Calculated properties

LiFeTcI6 (space group C2) / DFT (r2SCAN) / calculated energy band gap 0.70 eV
CsZrSe₂ (space group R3̄m, No. 166) / r²SCAN+rVV10 / calculated energy band gap 0.00 eV
La₂GeI₂ (space group R3̄m, No. 166) / hybrid DFT (HSE06) / calculated energy band gap 0.71 eV
LiMg2AuF8 (space group P1) / hybrid DFT (HSE06) / calculated energy band gap 3.43 eV
K2NaRhF6 (space group Cc) / hybrid DFT (HSE06) / calculated energy band gap 4.63 eV
Te8IBr (space group P1) / rev-vdW-DF2 / calculated energy band gap 0.41 eV
Cu₃I₂Cl (space group Cc, No. 9) / HSE06+D3 / calculated energy band gap 2.56 eV
KUOF5 (space group I4mm) / hybrid DFT (HSE06) / calculated energy band gap 4.78 eV
Ba3SrNb2O9 (space group P-3m1) / hybrid DFT (HSE06) / calculated energy band gap 4.45 eV
PtRhTe₃ (space group R3̄m, No. 166) / r²SCAN+rVV10 / calculated energy band gap 0.00 eV
Ba₂(OH)₄·3H₂O (space group Pm, No. 6) / hybrid DFT (HSE06) / calculated energy band gap 6.36 eV
Cd3SiO5 (space group P4/nmm) / DD-r²SCANH with spin-orbit coupling / calculated energy band gap 3.53 eV